Formula & Symmetry & Case & Method & Remark & Formation enthalpy [eV] \\
\hline
intermetallic V$_4$CrFe$_3$ & P4/mmm & neutral $\mathrm{Cr_{V}}$ center (8-fold site), 32-site supercell, all Δμ = 0 relative to the elemental phases & r2SCAN & doubtful & 0.62 \\
ordered Cs$_{0.5}$Rb$_{0.5}$LiSe & P4mm & neutral $\mathrm{V_{Se}}$ center (site 2 of 2), 48-site supercell, all Δμ = 0 relative to the elemental phases & HSE06 & doubtful: it includes the strain energy of another functional's geometry & 4.76 \\
SnHgCu$_2$Se$_3$Te & Cm & neutral $\mathrm{Sn_{Hg}}$ center, 32-site supercell, all Δμ = 0 relative to the elemental phases & PET-OMAD-S (machine-learned potential) & - & 0.38 \\
lithium silver bismuth selenide (LiAgBi$_2$Se$_4$) & P2/m & neutral $\mathrm{Ag_{Li}}$ center, 32-site supercell, all Δμ = 0 relative to the elemental phases & HSE06 & doubtful: it includes the strain energy of another functional's geometry & 1.83 \\
TaSiC$_2$ & P-4m2 & neutral $\mathrm{C_{Si}}$ center, 32-site supercell, all Δμ = 0 relative to the elemental phases & r2SCAN-L & doubtful: it includes the strain energy of another functional's geometry & 4.28 \\
intermetallic ScMo$_2$Al$_4$ & I4/mmm & neutral $\mathrm{V_{Mo}}$ center, 28-site supercell, all Δμ = 0 relative to the elemental phases & r2SCAN & - & 2.17 \\
L12 Fe3Ni & Pm-3m & neutral Fe vacancy, 32-atom cell, Ni-rich & PET-OMat-S (machine-learned potential) & - & 1.56 \\
magnesium zinc oxide (MgZn$_2$O$_3$) & Pm & neutral $\mathrm{V_{Mg}}$ center (site 2 of 2), 24-site supercell, all Δμ = 0 relative to the elemental phases & SCAN+rVV10 & doubtful: it includes the strain energy of another functional's geometry & 8.67 \\